Simulation summary

Within r²SCAN, Ge2La7Ru2 (Imm2) is found to have a colour parameter L* of 80, a CIE a* of 1, a colour coordinate b* of 2 and a chroma (C*_ab) of 2.
Co2YZn5 (Immm) was studied in r²SCAN, where its colour parameter L* equals 85, its CIE a* equals 0.00, its colour coordinate b* equals 6 and its chroma (C*_ab) equals 6.